First-principles data

r2SCAN+U gives CaV4O9 (P4/n) (at 600 K) a κ_lat (a axis) of 5.3 W/m·K, a κL,b of 5.3 W/m·K and a κL along c of 2.3 W/m·K.